Calculated properties

With r²SCAN + T-matrix and Boltzmann transport, we obtain for H on the C site in 3C-SiC (neutral, off-center H, 1 unpaired electron, defect concentration 1×10²⁰ cm⁻³) (remark: this method missed its lab check; leaves out scattering by the defect's spin or reorientation; may not be converged in the phonon mesh) a lattice thermal conductivity at 200 K of 261 W/(m K), a lattice thermal conductivity at 400 K of 152 W/(m K) and a lattice thermal conductivity at 600 K of 111 W/(m K).